When planar-constrained hexagonal h-ZnO with 75% of the cations replaced by Mg (no applied stress, one SQS realization with cell contents Mg<sub>36</sub>Zn<sub>12</sub>O<sub>48</sub>) is calculated with DFT (PBEsol) (remark: not checked against measurements), the lattice constant a is 3.480 Å and the lattice constant c is 4.244 Å.